| Crystal | Space group | Theory | Maximum first-shell P–neighbour separation r_max [Å] |
|---|---|---|---|
| triclinic C10H22MnN4O16P4 | P-1, triclinic | r²SCAN+rVV10 | 1.579 |